Simulation summary

Within r2SCAN+rVV10, Co₂IrLa₆ (P-31m, No. 162) is found to have a cohesive energy including spin-orbit coupling of 4.74 eV/atom.
GaLa₄Rh (C2/c, No. 15) was studied in DFT-r2SCAN, where its bulk resistivity times mean free path along the axis where the product is largest equals 39.1 ×10⁻¹⁶ Ω m² and its charge-current spin polarization P_j equals 9 %.
Al₂Cu₈Si (C2/m, No. 12) was studied in DFT-r2SCAN, where its unscreened Drude ħω_p equals 7.23 eV, its lowest principal unscreened plasma frequency equals 6.81 eV, its energy of the lowest plasmon mode equals 17.54 eV, its −Re(ε)/Im(ε) at a wavelength of 633 nm equals 0.66, its total solar absorptance of an opaque surface equals 27 % and its visible transmittance T_vis at a film thickness of 10 nm equals 31 %.
Within r2SCAN+rVV10, Br₉Sb₂ (P-3m1, No. 164) is found to have a ΔH_f of -0.4 eV/atom.
Rh₃Ru₂ (C2/m, No. 12) was studied in DFT-r2SCAN (remark: metallic, and in good metals electrons carry most of the heat), where its B/G equals 1.61, its longitudinal sound velocity equals 6.68 km/s, its transverse acoustic velocity equals 3.89 km/s, its Debye velocity equals 4.32 km/s, its Debye temperature equals 538 K and its minimum phonon thermal conductivity equals 1.4 W/(m·K). Experimentally, Rh0.6Ru0.4 (alloy) has a Debye temperature of 527.9 K (calorimetric, from 1.4 to 4.2 K data, low-temperature specific heat).
Within r2SCAN shifted to the HSE06 gap, Ba₃CaCuO₁₇Si₆ (Ama2, No. 40) is found to have an index of refraction along a at a wavelength of 589 nm of 1.61, a n (E ∥ b, λ = 589 nm) of 1.63 and a n_c(589 nm) of 1.62.
Within r2SCAN+U, FeO₆PdPt₂ (Cmmm, No. 65) is found to have an n-type DOS effective mass of 3.9 m0, a CB effective density of states at 300 K of 2e+20 cm^-3, an energy of the next same-spin conduction band above the lowest conduction band of 0.25 eV, an effective mass of a hole (m*_h) of 1.4 m0, a hole DOS effective mass of 3.9 m0 and a 300 K effective density of valence-band states N_V of 2e+20 cm^-3.
Within r2SCAN+U+rVV10, Br₂Ni (R-3m, No. 166) is found to have a B/G of 1.72, a longitudinal sound velocity of 3.12 km/s, a transverse acoustic velocity of 1.79 km/s, a Debye velocity of 1.99 km/s, a Debye temperature of 206 K and a minimum phonon thermal conductivity of 0.45 W/(m·K).
Within DFT-r2SCAN, Co₂Ni₃Pt₃ (Pmmm, No. 47) is found to have a DOS at E_F with SOC of 0.86 per eV per atom and a cohesive energy including spin-orbit coupling of 4.90 eV/atom.
Al₂P₄S₁₃ (P-1, No. 2) was studied in r2SCAN+rVV10, where its number of electrons in occupied 3p states per Al atom equals 1.7, its number of electrons in occupied 3p states per P atom equals 2.8, its number of electrons in occupied 3p states per S atom equals 4.5 and its occupied S 3p band center relative to the valence band maximum equals -2.56 eV.
Within DFT-r2SCAN, Ca₂IrPd₃Si₄ (P-4m2, No. 115) is found to have a real part of the relative permittivity at 633 nm of -8.0 and an imaginary dielectric function ε_2(633 nm) of 14.
Within DFT-r2SCAN, Al₂H₃O₇V (C2/m, No. 12) is found to have a volume of 11 A^3/atom.
Br₆MnNa₂Pb (R3, No. 146) was studied in r2SCAN+U+rVV10, where its valence-band hole effective mass within the ab plane equals 2.8 m0 and its hole effective mass along the c axis equals 2.8 m0.
Within DFT-r2SCAN, AgZn4Ga2 (P1) is found to have a partial DOS of Ag 4d states at E_F per eV and Ag atom of 0.043, a partial DOS of Zn 3d states at E_F per eV and Zn atom of 0.008, a partial DOS of Ga 4s states at E_F per eV and Ga atom of 0.072 and a partial DOS of Ga 4p states at E_F per eV and Ga atom of 0.37.
BiSb (P2/m, No. 10) was studied in r2SCAN+rVV10, where its number of electrons in occupied 5p states per Sb atom equals 3.2 and its centre of gravity of the occupied Sb 5p states with respect to the Fermi energy equals -2.86 eV.
Within DFT-r2SCAN, Ti2Mo5 (R-3m) is found to have a V_zz at the Ti nucleus of 0.37 ×10²¹ V/m², an asymmetry parameter η of the Ti EFG tensor of 0.00, a magnitude of the Ti quadrupole coupling constant of 2.20 MHz and a max. NQR freq. (Ti) of 0.472 MHz.
CaCl₅RbTl₂ (Immm, No. 71) was studied in r2SCAN shifted to the HSE06 gap + SOC, where its static refractive index n(0) equals 1.80, its clamped-ion dielectric permittivity ε(∞) equals 3.25, its index of refraction at 589 nm equals 1.85, its optical anisotropy Δn in the long-wavelength limit equals 0.062, its double refraction for 589 nm light equals 0.069 and its Abbe number equals 24.
Within DFT-HSE06, Ca₃Ce₂HfP₆ (C2/m, No. 12) is found to have a computed bandgap energy of 0.8 eV.
Within DFT-r2SCAN, CaGa₄Pt₂Sr (Amm2, No. 38) is found to have a magnitude of the Ca quadrupole coupling constant of 3.12 MHz and a max. NQR freq. (Ca) of 0.605 MHz.
Within DFT-r2SCAN, PdPt₂Sc₃ (P-3m1, No. 164) is found to have a real part of the relative permittivity at 633 nm of -5.5 and an imaginary dielectric function ε_2(633 nm) of 6.8.
Within r2SCAN+rVV10, KPuS₃Zn (Cmcm, No. 63) is found to have a magnitude of the Zn quadrupole coupling constant of 13.8 MHz and a max. NQR freq. (Zn) of 4.11 MHz.
Within DFT-r2SCAN, B₆Ni₁₂Y (R-3m, No. 166) is found to have a bulk resistivity times mean free path along the axis where the product is largest of 14.8 ×10⁻¹⁶ Ω m².
Within r2SCAN+rVV10, CaCsInSe₃ (Cmcm, No. 63) is found to have a computed direct gap E_g^dir of 1.87 eV.
Within DFT-r2SCAN, AgGa₂Nb (P4/mmm, No. 123) is found to have a volume of 16 A^3/atom.